r2SCAN predicts that W3Au5 [Im-3m] (remark: doubtful: the cell and its end members may not have kept one structure) has an energy of mixing from W and Au in the Im-3m structure of 792.4 meV/atom.